Computed values

B2CCo2Tm [#139] was studied in r2SCAN, where its nearest neighbours (B–C) equals 1.50 Å, its nearest neighbours (Co–B) equals 2.07 Å and its nearest neighbours (Tm–C) equals 2.43 Å.